First-principles data

a-Si₃N₄ with 4.3 NH₂/nm² and 4.3 NH/nm², reaction FC6H4NH2 → C6H5FN* + H* (by N-H scission, opening one of the surface's Si-N bonds), lateral cell area: 1.16 nm² by r2SCAN+rVV10 (remark: its edge-sharing tetrahedra may be unusually reactive; one patch of a glass that a learned potential made; the slab has a lower form) -> length of the new H-N bond in the product 1.01 Å, length of the new N-Si bond in the product 1.76 Å